{"formula": "Al2Ga2BAs5", "sg": "R3m, rhombohedral", "xc": "r2SCAN", "CBM effective mass [m_e]": 0.10}
{"formula": "InTaOBr4", "sg": "C2", "case": "sheet, 1 layer", "xc": "HSE06", "CBM effective mass [m_e]": 0.49}
{"formula": "ZrGeO4", "sg": "I41/amd", "xc": "AM05", "CBM effective mass [m_e]": 0.66}
{"formula": "BiCdRbBr2Cl4", "sg": "C2, monoclinic", "xc": "PBEsol", "remark": "doubtful", "CBM effective mass [m_e]": 0.98}
{"formula": "AlGaS3", "sg": "Cmc21, orthorhombic", "xc": "LDA", "CBM effective mass [m_e]": 0.45}
{"formula": "hafnium molybdate", "sg": "P-3m1, trigonal", "case": "2D slab, 1-layer slab", "xc": "LDA", "CBM effective mass [m_e]": 0.65}
{"formula": "Cs3Rb2AuBi2", "sg": "R-3m", "xc": "BEEF-vdW", "CBM effective mass [m_e]": 0.13}
{"formula": "CaCu2SiTe4", "sg": "Fmm2, orthorhombic", "xc": "PBEsol", "CBM effective mass [m_e]": 0.52}